{"formula": "trigonal gallium aluminum nitride GaAl₂N₃", "sg": "P3m1", "case": "-0.75% biaxial strain in the (10-10) plane", "xc": "PBEsol", "energy difference ΔE with respect to the unstrained lattice [meV atom⁻¹]": 1.585, "mean biaxial stress (tension positive) [GPa]": -3.102}